According to HSE06, neutral V<sub>Ca</sub> in CaPdNiAl<sub>5</sub> (Imm2, #44) (32-atom cell, from the pure elements) (remark: doubtful: it includes the strain energy of another functional's geometry) has an E<sub>form</sub> of 3.6 eV.

According to PBEsol, a neutral Cu interstitial in Ge5Si9C2 (Pmm2) (32-atom cell, from the pure elements) has an E<sub>form</sub> of 1.4 eV.